Simulation summary

Ba₂Mg₁₂Pt₇ in P-6, no. 174 / r²SCAN / average atomic basin volume of barium from Bader analysis: 26.1 Å³ / average atomic basin volume of magnesium from Bader analysis: 6.8 Å³ / average atomic basin volume of platinum from Bader analysis: 42.6 Å³
Sr2AgZn in Fm-3m / r²SCAN / average atomic basin volume of strontium from Bader analysis: 21.8 Å³ / average atomic basin volume of silver from Bader analysis: 38.6 Å³ / average atomic basin volume of zinc from Bader analysis: 35.8 Å³
TlAg2VS4 in I-42m / r²SCAN / average atomic basin volume of thallium from Bader analysis: 28.7 Å³ / average atomic basin volume of silver from Bader analysis: 21.5 Å³ / average atomic basin volume of vanadium from Bader analysis: 9.9 Å³ / average atomic basin volume of sulfur from Bader analysis: 26.5 Å³
Na₂CeTiS₄ in P2/m, no. 10 / r²SCAN / average atomic basin volume of sodium from Bader analysis: 9.3 Å³ / average atomic basin volume of cerium from Bader analysis: 19.3 Å³ / average atomic basin volume of titanium from Bader analysis: 10.8 Å³ / average atomic basin volume of sulfur from Bader analysis: 31.4 Å³
Ag₆PdF₈ in P-31m, no. 162 / r²SCAN / average atomic basin volume of silver from Bader analysis: 17.9 Å³ / average atomic basin volume of palladium from Bader analysis: 14.1 Å³ / average atomic basin volume of fluorine from Bader analysis: 12.1 Å³
CoZnGa in Pmmm, no. 47 / r²SCAN / average atomic basin volume of cobalt from Bader analysis: 13.0 Å³ / average atomic basin volume of zinc from Bader analysis: 15.2 Å³ / average atomic basin volume of gallium from Bader analysis: 15.8 Å³
RbLiCd₃O₄ in Cm, no. 8 / r²SCAN / average atomic basin volume of rubidium from Bader analysis: 23.2 Å³ / average atomic basin volume of lithium from Bader analysis: 3.1 Å³ / average atomic basin volume of cadmium from Bader analysis: 17.4 Å³ / average atomic basin volume of oxygen from Bader analysis: 15.2 Å³
Pd₃Cu₁₃ in Amm2, no. 38 / r²SCAN / average atomic basin volume of palladium from Bader analysis: 15.4 Å³ / average atomic basin volume of copper from Bader analysis: 11.4 Å³
Sr₂Pd₄GaAs₃ in P-4m2, no. 115 / r²SCAN / average atomic basin volume of strontium from Bader analysis: 18.1 Å³ / average atomic basin volume of palladium from Bader analysis: 20.4 Å³ / average atomic basin volume of gallium from Bader analysis: 16.6 Å³ / average atomic basin volume of arsenic from Bader analysis: 21.1 Å³
Ni₃P₂S₈ in P-3m1, no. 164 / r2SCAN+rVV10 / average atomic basin volume of nickel from Bader analysis: 12.2 Å³ / average atomic basin volume of phosphorus from Bader analysis: 10.3 Å³ / average atomic basin volume of sulfur from Bader analysis: 25.7 Å³
Ni4Pd5Pt2 in C2/m / r²SCAN / average atomic basin volume of nickel from Bader analysis: 10.7 Å³ / average atomic basin volume of palladium from Bader analysis: 14.8 Å³ / average atomic basin volume of platinum from Bader analysis: 16.8 Å³
RbSc₅Te₈ in C2/m, no. 12 / r2SCAN+rVV10 / average atomic basin volume of rubidium from Bader analysis: 31.8 Å³ / average atomic basin volume of scandium from Bader analysis: 11.7 Å³ / average atomic basin volume of tellurium from Bader analysis: 43.6 Å³
CoPt₅As in P4/mmm, no. 123 / r²SCAN / average atomic basin volume of cobalt from Bader analysis: 9.9 Å³ / average atomic basin volume of platinum from Bader analysis: 17.2 Å³ / average atomic basin volume of arsenic from Bader analysis: 12.9 Å³
La₄AuSe₃ in P2/c, no. 13 / r2SCAN+rVV10 / average atomic basin volume of lanthanum from Bader analysis: 23.4 Å³ / average atomic basin volume of gold from Bader analysis: 37.1 Å³ / average atomic basin volume of selenium from Bader analysis: 32.9 Å³
Ba₃CaCu in Pm-3m, no. 221 / r²SCAN / average atomic basin volume of barium from Bader analysis: 43.5 Å³ / average atomic basin volume of calcium from Bader analysis: 88.2 Å³ / average atomic basin volume of copper from Bader analysis: 41.2 Å³
FeNi4 in I4/m / r²SCAN / average atomic basin volume of iron from Bader analysis: 10.1 Å³ / average atomic basin volume of nickel from Bader analysis: 10.9 Å³
C6H8N2O4 in P21/c / r2SCAN+rVV10 / average atomic basin volume of carbon from Bader analysis: 8.3 Å³ / average atomic basin volume of hydrogen from Bader analysis: 4.6 Å³ / average atomic basin volume of oxygen from Bader analysis: 17.7 Å³ / average atomic basin volume of nitrogen from Bader analysis: 14.4 Å³
MnIr₃Al₄ in Pmmm, no. 47 / r²SCAN / average atomic basin volume of manganese from Bader analysis: 15.1 Å³ / average atomic basin volume of iridium from Bader analysis: 24.2 Å³ / average atomic basin volume of aluminum from Bader analysis: 5.0 Å³
Na₂Zn(SeO₄)₂·2H₂O in P-1, no. 2 / r²SCAN / average atomic basin volume of sodium from Bader analysis: 8.6 Å³ / average atomic basin volume of zinc from Bader analysis: 8.8 Å³ / average atomic basin volume of hydrogen from Bader analysis: 1.5 Å³ / average atomic basin volume of selenium from Bader analysis: 8.2 Å³ / average atomic basin volume of oxygen from Bader analysis: 15.6 Å³
RbAgRuBr₆ in C2, no. 5 / r2SCAN+rVV10 / average atomic basin volume of rubidium from Bader analysis: 29.3 Å³ / average atomic basin volume of silver from Bader analysis: 20.3 Å³ / average atomic basin volume of ruthenium from Bader analysis: 14.1 Å³ / average atomic basin volume of bromine from Bader analysis: 37.0 Å³
La₂Rh₃Cu in R-3m, no. 166 / r²SCAN / average atomic basin volume of lanthanum from Bader analysis: 19.7 Å³ / average atomic basin volume of rhodium from Bader analysis: 19.0 Å³ / average atomic basin volume of copper from Bader analysis: 13.7 Å³
Ba₂LuWO₆ in R-3m, no. 166 / r2SCAN+U / average atomic basin volume of barium from Bader analysis: 22.3 Å³ / average atomic basin volume of lutetium from Bader analysis: 11.3 Å³ / average atomic basin volume of tungsten from Bader analysis: 9.4 Å³ / average atomic basin volume of oxygen from Bader analysis: 13.3 Å³
K₂TlRhF₆ in Fm-3m, no. 225 / r²SCAN / average atomic basin volume of potassium from Bader analysis: 23.2 Å³ / average atomic basin volume of thallium from Bader analysis: 25.5 Å³ / average atomic basin volume of rhodium from Bader analysis: 11.9 Å³ / average atomic basin volume of fluorine from Bader analysis: 16.7 Å³
Ba₆As₂PTe in P2₁/c, no. 14 / r2SCAN+rVV10 / average atomic basin volume of barium from Bader analysis: 35.0 Å³ / average atomic basin volume of arsenic from Bader analysis: 54.6 Å³ / average atomic basin volume of phosphorus from Bader analysis: 43.1 Å³ / average atomic basin volume of tellurium from Bader analysis: 55.0 Å³
MnScSn₂Te₅ in Cmc2₁, no. 36 / r2SCAN+rVV10 / average atomic basin volume of manganese from Bader analysis: 15.1 Å³ / average atomic basin volume of scandium from Bader analysis: 11.9 Å³ / average atomic basin volume of tin from Bader analysis: 27.7 Å³ / average atomic basin volume of tellurium from Bader analysis: 39.7 Å³
MgCoMnO₄ in P2/m, no. 10 / r2SCAN+U / average atomic basin volume of magnesium from Bader analysis: 4.6 Å³ / average atomic basin volume of cobalt from Bader analysis: 9.3 Å³ / average atomic basin volume of manganese from Bader analysis: 6.6 Å³ / average atomic basin volume of oxygen from Bader analysis: 13.2 Å³
CaPdAl₉ in P6₃/mmc, no. 194 / r²SCAN / average atomic basin volume of calcium from Bader analysis: 15.4 Å³ / average atomic basin volume of palladium from Bader analysis: 33.8 Å³ / average atomic basin volume of aluminum from Bader analysis: 16.9 Å³
Y₄SiAs₂Se in I-4m2, no. 119 / r²SCAN / average atomic basin volume of yttrium from Bader analysis: 15.8 Å³ / average atomic basin volume of silicon from Bader analysis: 34.6 Å³ / average atomic basin volume of arsenic from Bader analysis: 33.7 Å³ / average atomic basin volume of selenium from Bader analysis: 31.6 Å³
Ca₄NH₅ in Immm, no. 71 / r²SCAN / average atomic basin volume of calcium from Bader analysis: 14.0 Å³ / average atomic basin volume of nitrogen from Bader analysis: 20.1 Å³ / average atomic basin volume of hydrogen from Bader analysis: 14.8 Å³
Y₂Sb in I4/mmm, no. 139 / r2SCAN+rVV10 / average atomic basin volume of yttrium from Bader analysis: 20.6 Å³ / average atomic basin volume of antimony from Bader analysis: 42.4 Å³
Sc₄IrAl₁₂ in Im-3m, no. 229 / r²SCAN / average atomic basin volume of scandium from Bader analysis: 12.0 Å³ / average atomic basin volume of iridium from Bader analysis: 37.9 Å³ / average atomic basin volume of aluminum from Bader analysis: 17.3 Å³
C₅H₄MnN₂O₅ in P2₁, no. 4 / r2SCAN+rVV10 / average atomic basin volume of manganese from Bader analysis: 10.0 Å³ / average atomic basin volume of carbon from Bader analysis: 7.5 Å³ / average atomic basin volume of oxygen from Bader analysis: 16.5 Å³ / average atomic basin volume of nitrogen from Bader analysis: 14.0 Å³ / average atomic basin volume of hydrogen from Bader analysis: 2.9 Å³